Simulation summary

| Formula | System | Functional | Remark | Initial-state O 1s binding energy relative to the average for oxygen in the defect-free film [eV] | Initial-state chemical shift of the O 1s XPS binding energy from the same atom's defect-free value [eV] |
|---|---|---|---|---|---|
| reduced-density amorphous InGaZnO₄ (ρ = 5.24 g cm⁻³) | O atom (bonded to 1 In, 1 Ga and 1 Zn; 3.89 Å from the defect) at an O vacancy (charge 0; the missing O was bonded to 2 Ga and 2 Zn; nearest metals Ga at 1.5 Å, Ga at 1.6 Å, Zn at 2.5 Å, Zn at 3.3 Å and Zn at 3.6 Å) | DFT (r2SCAN) | not checked against measurements; a learned potential made the glass; with the core hole its sign may differ | -0.36 | -0.08 |